Computed values

## SrGe2Br5Cl [Cm]
r2SCAN+rVV10 results
remark: doubtful: the cell and its end members may not have kept one structure
energy of mixing from SrGe2Br6 and SrGe2Cl6 in the C2/m structure: 7.120 meV/atom